We ran optB86b-vdW on r2SCAN geometries on Rh on the Nb site (Rh_Nb) in NbB2 (space group P6/mmm) (remark: not checked against measurements) and found that its dissolution energy of Rh with elemental bulk Rh and Nb as reference states is 2.43 eV.

When P63mc ZnO containing 2.6×10²¹ cm⁻³ of Mo_Zn substitutional defects (6.25% of Zn sites) (periodic array of neutral dopants, at the undoped r2SCAN lattice, site symmetry m) is calculated with DFT-r2SCAN (remark: not checked against measurements; another form is close in energy, and other methods may prefer it), the mean stress-free linear lattice strain is 0.561 %, the relative change in lattice parameter c on relaxing the cell is -1.238 %, the lattice strain perpendicular to the c axis upon cell relaxation is 1.461 %, the ratio of linear lattice strain to dopant concentration, ε/N is 2.12 Å³ and the calculated bandgap variation arising from impurity-induced lattice strain alone is 0.008 eV.

We ran DFT-r2SCAN on a Fe–N defect pair (Fe_Ga–N_i) in hexagonal GaN (charge 0, Cs symmetry, local vibrational mode: the 4th highest of 4, mostly of atoms other than the defect's N, in a phonon gap) and found that its modal KE fraction (N neighbor, 1.32 Å from defect N) is 0.68, its fraction of the mode's kinetic energy localized on the defect's N atom is 0.10 and its fraction of the mode's kinetic energy on a Ga atom 1.86 Å from the defect's N atom is 0.09.

When a Ga–S defect pair (Ga_Si–S_O) in quartz (SiO2) (space group P3221) (charge 0, spin 1/2, about C1 symmetry, nucleus: Ga with 3 O at 1.76 to 1.79 Å and 1 S at 2.34 Å, part of the defect, 2.34 Å from the atom with the most spin) is calculated with DD-PBE0 on HSE06 geometries (remark: the isotropic part lacks core polarization), the A_iso(⁶⁹Ga) is -40.1 MHz and the b(⁶⁹Ga) (axial hf term, A∥ = a + 2b) is -2.03 MHz.

We ran DFT-r2SCAN on an In atom (bonded to 6 O; 2.69 Å from the defect) at interstitial H (charge +1; as a hydroxyl; nearest metals Zn at 2.5 Å, Zn at 2.5 Å, Zn at 2.6 Å, In at 2.7 Å and In at 3.2 Å) in amorphous phase of In-Ga-Zn-O with 2:1:3 cation stoichiometry (remark: not checked against measurements; a learned potential made the glass; includes a lasting rearrangement of the glass; without the cell's charged background, about 0.2 eV higher per unit of positive charge; with the core hole its sign may differ) and found that its initial-state indium 1s core-electron binding energy minus its mean value in the film without defects is -0.17 eV and its In 1s binding energy shift without final-state effects, relative to the same atom in the absence of the defect is 0.14 eV.

We ran binary-encounter-Bethe (BEB) theory on G0W0 levels//ωB97X-D3(BJ) on gaseous Ga(MeCp)Me (name: methyl(methylcyclopentadienyl)gallium) (remark: not checked against measurements) and found that its electron impact energy at maximum σ_ion is 70 eV.

When a Ti–Li defect pair (Ti_Hf–Li_i) in monoclinic HfO2 (charge 0, spin 1/2, about C1 symmetry, nucleus: Hf with 7 O at 2.04 to 2.25 Å, 3.37 Å from the atom with the most spin) is calculated with DFT-HSE06 (remark: hardly checked against measurements for such a metal; the isotropic part lacks core polarization), the isotropic hyperfine coupling constant of ¹⁷⁷Hf is 6.36 MHz and the dipolar ¹⁷⁷Hf hyperfine coupling constant T (A∥ = a_iso + 2T) is -0.20 MHz.

When wet-etch cleavage of the B–N linkage in B(NH2)2–NHB(NH2)2 by HF2⁻ in aqueous solution, a cluster model for boron nitride (3 extra explicit H2O, [etchant] = 1 M, associative pathway) is calculated with ωB97M-V/SMD//B3LYP-D4 (remark: this method missed its lab check), the Gibbs energy of activation at 25 °C taken as the largest increase from the reactants or any preceding minimum is 58.7 kJ/mol, the per-bond log10 TST rate (rate in s⁻¹) for 1 M etchant at T = 25 °C is 2.5 and the log10 of the dilute-limit bimolecular TST rate constant per bond in M⁻¹ s⁻¹ at 25 °C is 2.5.